Computed values

r²SCAN predicts that an O atom (neighbours Zn at 1.94 Å (which has 4 O), In at 2.03 Å (5 O), Zn at 2.06 Å (4 O), Zn at 2.09 Å (6 O); 2.53 Å from the defect) at interstitial H (charge -1; as H on metal; nearest metals Zn at 1.7 Å, Zn at 1.7 Å, Zn at 2.9 Å, In at 2.9 Å and Zn at 3.1 Å) in amorphous indium zinc oxide with an atomic In:Zn ratio of 1:3 (remark: not checked against measurements; a learned potential made the glass; usually not the lowest form at this charge; without the cell's charged background, about 0.2 eV higher per unit of positive charge; with the core hole its sign may differ) has an initial-state O 1s binding energy relative to the average for oxygen in the defect-free film of -0.50 eV and an initial-state O 1s core-level binding energy shift relative to the same atom in the defect-free structure of -0.68 eV.

r²SCAN gives an O atom (bonded to 1 Ga and 3 Zn; 3.53 Å from the defect) at an O vacancy holding two H (charge +2; as one H on metal and a hydroxyl; the missing O was bonded to 2 Ga and 1 Zn; nearest metals Ga at 1.4 Å, Zn at 1.9 Å, Ga at 2.3 Å, Zn at 3.6 Å and Zn at 3.6 Å) in amorphous gallium zinc oxide with an atomic Ga:Zn ratio of 1:5 (remark: not checked against measurements; a learned potential made the glass; includes a lasting rearrangement of the glass; without the cell's charged background, about 0.2 eV higher per unit of positive charge; with the core hole its sign may differ) an initial-state O 1s binding energy relative to the average for oxygen in the defect-free film of 0.02 eV and an initial-state O 1s core-level binding energy shift relative to the same atom in the defect-free structure of -0.23 eV.

r²SCAN predicts that an O atom (bonded to 2 Ga and 1 Zn; 3.79 Å from the defect) at an O vacancy holding one H (charge -1; as H on metal; the missing O was bonded to 3 In; nearest metals In at 1.9 Å, In at 1.9 Å, In at 2.0 Å, Zn at 2.9 Å and Ga at 3.5 Å) in a-InGaZnO$_4$ model prepared by cooling at 3 K/ps (remark: not checked against measurements; a learned potential made the glass; metals trap two of the electrons, and in HSE06 such forms are almost never as stable as charge +1; includes a lasting rearrangement of the glass; without the cell's charged background, about 0.2 eV higher per unit of positive charge; with the core hole its sign may differ) has an initial-state O 1s binding energy relative to the average for oxygen in the defect-free film of 0.06 eV and an initial-state O 1s core-level binding energy shift relative to the same atom in the defect-free structure of -0.25 eV.

r²SCAN predicts that an O atom (bonded to 2 In and 1 Ga; 2.60 Å from the defect) at interstitial H (charge -1; as H on metal; nearest metals Zn at 1.7 Å, In at 1.8 Å, Ga at 2.8 Å, In at 3.2 Å and Zn at 3.2 Å) in a-In–Ga–Zn–O with cation ratio In:Ga:Zn = 1:3:2 (remark: not checked against measurements; a learned potential made the glass; the structure isn't a minimum in HSE06; usually not the lowest form at this charge; without the cell's charged background, about 0.2 eV higher per unit of positive charge; with the core hole its sign may differ) has an initial-state O 1s binding energy relative to the average for oxygen in the defect-free film of -0.07 eV and an initial-state O 1s core-level binding energy shift relative to the same atom in the defect-free structure of -0.26 eV.